* YNiSb (F-43m): r²SCAN shear modulus 61 GPa, Young's modulus 152 GPa
* ZrTiC (C2/m): r²SCAN bulk modulus 128 GPa
* CaMnC (P4/nmm): r2SCAN+rVV10 formation energy -0.1 eV per atom
* B4COCl6 (Pnma): rev-vdW-DF2 density 1.81 g/cm³, energy above competing phases 324 meV/atom
* BaSr2MgSi2O8 (P-3m1), (01-11) surface: r²SCAN (remark: may be polar) surface energy 1.9 J/m²
* CdGaSbTe (Pmn21): HSE06 theoretical least direct gap 0.94 eV, density 5.61 g/cm³, energy above competing phases 34 meV/atom
* SiTeS (C2/m): HSE06 theoretical least direct gap 2.32 eV
* SiPN3 (Pmn21): r2SCAN+rVV10 bulk modulus 148 GPa